Crystal  Space group  Functional  Computed band-gap energy [eV]
HfZrPt6B  P4mm  vdW-DF-cx  0.00
trigonal S2 Se1 Zn3  No. 156  PBEsol  1.42